Computed values

| Crystal | Space group | System | Method | Remark | Result |
|---|---|---|---|---|---|
| manganese zinc carbide (Mn2ZnC) | P63/mmc | - | PBEsol+DMFT | - | largest lasting moment of a d shell in the paramagnet 1.406 μB; largest instantaneous moment of a d shell 2.335 μB |
| intermetallic Ag3Cu2Al2(11-20) surface | R3m | t_film = 4.2 Å | LDA | - | density of states within about 0.2 eV of the Fermi level 0.473 states/eV per atom |
| cubic WCaBa2O6(110) surface | - | t_film = 11.8 Å | LDA | - | ionization energy 5.43 eV |
| Zr5C3Sn2 | C2/m | B substituting for C (site 2 of 2), 1 in 9 | HSE06 | doubtful: it includes the strain energy of another functional's geometry | substitution energy 0.83 eV |